## Ti2N2ClBr, neutral Ti vacancy (site 2 of 2) in a sheet, 24-atom cell, from the pure elements
MACE-MPA-0 (machine-learned potential) results
defect formation energy: 8.06 eV

## α-Si3N4, neutral nitrogen vacancy (V(N)) (site 2 of 4), supercell of 28 atoms, under silicon-rich conditions
PBEsol results
defect formation energy: 3.55 eV

## ordered Al0.5Ga0.5As0.25P0.25Sb0.5 in Pm, neutral antisite aluminum on the antimony sublattice (Al(Sb)) (site 2 of 2), 32-atom cell, μ_i = μ_i(pure element)
PBE results
defect formation energy: 1.67 eV

## CuIn5O8 in F-43m, neutral O vacancy (next to 4 In), 28-atom cell, from the pure elements
RPBE results
defect formation energy: 3.52 eV

## WMoS2Se2 in P-6m2, neutral Mo vacancy, under -1.5% of biaxial strain in the (0001) plane (on the ordered crystal's own axes), 24-atom cell, from the pure elements
PBE results
remark: doubtful: it includes the strain energy of another functional's geometry
defect formation energy: 4.56 eV

## AgInTe2 in R3m, neutral Te vacancy (next to 3 Ag and 1 In), 28-atom cell, from the pure elements
PET-OMAD-S (machine-learned potential) results
defect formation energy: 1.07 eV

## GeC3 in P-4m2, neutral C vacancy (next to 2 C), 32-atom cell, C-rich
PET-OMat-S (machine-learned potential) results
defect formation energy: -0.85 eV

## Mg2SiO4 in Fd-3m, neutral silicon vacancy (V(Si)), 56-atom cell, μ_i = μ_i(pure element)
PBE results
defect formation energy: 15.75 eV

## HfNb2TiSi4 in R3m, neutral Nb vacancy (site 1 of 2), 32-atom cell, from the pure elements
PBEsol results
defect formation energy: 1.89 eV

## ZrSi2 in Fddd, neutral zirconium vacancy (V(Zr)), supercell of 36 atoms, under silicon-rich conditions
PBE results
defect formation energy: 2.79 eV

## LaYSi in I4/mmm, neutral yttrium vacancy (V(Y)), 30-atom cell, μ_i = μ_i(pure element)
PBEsol results
defect formation energy: 0.44 eV

## ordered Sn0.5Ge0.25Si0.25O2 in Cmmm, neutral oxygen vacancy (V(O)) (next to 1 Si), 24-atom cell, μ_i = μ_i(pure element)
PBE results
defect formation energy: 3.38 eV

## delta-MoN in P63mc, neutral hydrogen interstitial (H(i)), supercell of 32 atoms, under nitrogen-rich conditions
PBE results
defect formation energy: 2.11 eV

## PdTa2S3Se3 in Cm, neutral S vacancy (site 3 of 3), 27-atom cell, from the pure elements
PBE+D3(BJ) results
defect formation energy: 2.64 eV

## Ga2AlAs3 in P21, neutral antisite gallium on the aluminum sublattice (Ga(Al)), 24-atom cell, μ_i = μ_i(pure element)
LDA results
remark: doubtful: it includes the strain energy of another functional's geometry
defect formation energy: 0.32 eV

## ordered Al0.75In0.25P in P-43m, neutral phosphorus vacancy (V(P)), 32-atom cell, μ_i = μ_i(pure element)
PET-OMat-S (machine-learned potential) results
defect formation energy: 3.16 eV

## cubic Laves phase Au2Bi, neutral antisite bismuth on the gold sublattice (Bi(Au)), supercell of 24 atoms, under bismuth-rich conditions
rSCAN results
remark: doubtful: it includes the strain energy of another functional's geometry
defect formation energy: 1.44 eV

## AlBNAs in Cm, neutral Al-on-As antisite, under -1.5% of biaxial strain in the (10-10) plane (on the ordered crystal's own axes), 36-atom cell, from the pure elements
PBE results
remark: doubtful: it includes the strain energy of another functional's geometry
defect formation energy: 2.43 eV

## ordered Zr0.5Ti0.5Si2 in F222, neutral antisite titanium on the zirconium sublattice (Ti(Zr)), 36-atom cell, μ_i = μ_i(pure element)
PBEsol results
defect formation energy: -0.08 eV

## PtNi3Si4 in Amm2, neutral oxygen interstitial (O(i)), 32-atom cell, μ_i = μ_i(pure element)
r²SCAN results
remark: doubtful: it includes the strain energy of another functional's geometry
defect formation energy: -0.56 eV

## cubic Laves phase Au2Pb, neutral lead vacancy (V(Pb)), supercell of 24 atoms, under lead-rich conditions
PET-OMat-S (machine-learned potential) results
defect formation energy: 0.59 eV

## Sc2ZnO4 in R3m, neutral scandium vacancy (V(Sc)) (5-fold site), 28-atom cell, μ_i = μ_i(pure element)
PBE results
defect formation energy: 11.82 eV

## ordered Sn0.125Ge0.125Si0.75 in R3m, neutral germanium vacancy (V(Ge)), 32-atom cell, μ_i = μ_i(pure element)
r²SCAN results
defect formation energy: 2.72 eV

## α-LiAlO2, neutral aluminum vacancy (V(Al)), 28-atom cell, μ_i = μ_i(pure element)
PBE results
remark: doubtful: it includes the strain energy of another functional's geometry
defect formation energy: 11.25 eV

## CuRh2S4 in I41/amd, neutral sulfur vacancy (V(S)), 28-atom cell, μ_i = μ_i(pure element)
PBEsol results
defect formation energy: 2.08 eV

## Ta6CN2 in P312, neutral nitrogen vacancy (V(N)) (site 1 of 2), 27-atom cell, μ_i = μ_i(pure element)
PBE results
defect formation energy: 3.54 eV

## SrCu4As2 in R-3m, neutral copper vacancy (V(Cu)) (next to 4 As and 6 Cu), 28-atom cell, μ_i = μ_i(pure element)
PBE+D3(BJ) results
remark: doubtful: it includes the strain energy of another functional's geometry
defect formation energy: 0.19 eV

## ordered In0.75Al0.25P0.75Sb0.25 in R3m, neutral antisite phosphorus on the aluminum sublattice (P(Al)), 32-atom cell, μ_i = μ_i(pure element)
MACE-MPA-0+D3(BJ) (machine-learned potential) results
defect formation energy: 2.33 eV

## TiNiAl4 in Amm2, neutral antisite aluminum on the nickel sublattice (Al(Ni)), 36-atom cell, μ_i = μ_i(pure element)
PBEsol results
defect formation energy: 0.79 eV

## ordered In0.25Ga0.75Se0.75S0.25 in P3m1, neutral sulfur self-interstitial (S(i)), 32-atom cell, μ_i = μ_i(pure element)
PBE+D3(BJ) results
defect formation energy: -0.06 eV

## TaMoN2 in P3m1, neutral molybdenum vacancy (V(Mo)) (site 1 of 2), 32-atom cell, μ_i = μ_i(pure element)
PET-OMAD-S (machine-learned potential) results
defect formation energy: 1.40 eV

## CdCl2-type MgCl2, neutral chlorine vacancy (V(Cl)), supercell of 36 atoms, under magnesium-rich conditions
SevenNet-l3i5+D3(BJ) (machine-learned potential) results
defect formation energy: 0.34 eV